r2SCAN+rVV10 gives a free-standing (001) film of 6 cation layers cut from antipolar orthorhombic (Pbca) Hf0.5Zr0.5O2 (indexed on a 10.0 × 5.2 × 5.1 Å cell, Hf and Zr in alternate planes, bare, doped with 2 La for Hf and 1 O vacancy per 53 Å² cell, dopants in the middle layers) (remark: not checked against measurements; the doped film is only metastable) a La solution energy with hexagonal La₂O₃ as reactant and monoclinic HfO₂ as product of 0.441 eV per La and an unsigned change in vacuum-level step relative to the undoped film of 0.55 eV.